First-principles data

Q: What does DFT (PBEsol) give for Ag3PtAu4Al8 [P1] (remark: doubtful: the cell and its end members may not have kept one structure)?
A: The energy of mixing from AgAuAl2 and PtAuAl2 in the P-1 structure is 1.811 meV/atom.

Task: estimate the AM05 result for AgPtAu2Al4 [P21] (remark: doubtful: it includes the strain energy of another functional's geometry).
Answer: energy of mixing from AgAuAl2 and PtAuAl2 in the P-1 structure 3.336 meV/atom

Task: estimate the PET-OMat-S (machine-learned potential) result for Al₈Au₄Pt₃Ag [P1] (remark: doubtful: the cell and its end members may not have kept one structure).
Answer: energy of mixing from AgAuAl2 and PtAuAl2 in the P-1 structure -6.155 meV/atom